SevenNet-0 (machine-learned potential) predicts that epsilon-Fe (biaxially strained by +2.25% in the (10-10) plane) has a lowest optical phonon frequency at Γ (imaginary shown as negative) of 111.0 1/cm.
SevenNet-0 (machine-learned potential) gives PbGe7 (P3m1) a formation energy of 0.08 eV atom⁻¹.
PBE predicts that HfAu2 (I4/mmm) (remark: doubtful: it includes the strain energy of another functional's geometry) has a formation energy of -0.55 eV atom⁻¹.
vdW-DF-cx gives HfTi3Si2Ge2 (Pm) (pressurized to 4.5 GPa) an electronic DOS in a window of about ±0.2 eV centered on the Fermi energy of 0.275 states/eV per atom.
PBE predicts that H2TaNbO6 (R3) has a volume of 9.2 A^3/atom.
PBEsol gives Sn2CSi5 (Cmm2) (-1% uniaxial strain along [100]) a unit-cell edge length a of 7.468 Å, a unit-cell parameter b of 7.761 Å, a unit-cell edge length c of 5.557 Å, a volumetric mass density of 4.019 g/cc, a mean nearest-neighbour distance of 2.194 Å and a shortest C–neighbor distance in the first coordination shell of 1.972 Å.
MACE-MPA-0 (machine-learned potential) gives Al3NPAs (P3m1) (uniaxial strain ∥ [0001]: -1.5%) a volume of 17.7 A^3/atom.
PET-MAD-S 1.6 (machine-learned potential) predicts that In3AlNAs3 (P3m1) has a formation energy of -0.30 eV atom⁻¹.